Calculated properties

[rev-vdW-DF2] Q³ α-cristobalite SiO₂(101) surface (4.9 SiOH nm⁻²), band of the antisymmetric Si-O stretch of O bonded to two Si (one mode per cell) at the reacting site before the step O-SiMe3* + GaMe3 → O-GaMe2* + SiMe4 (earlier: SiMe3(NMe2) binds at O-H and loses NMe2 as HNMe2), lateral cell size 1.6 nm² (remark: such values missed their lab check in r2SCAN+rVV10): harmonic wavenumber = 1042 cm-1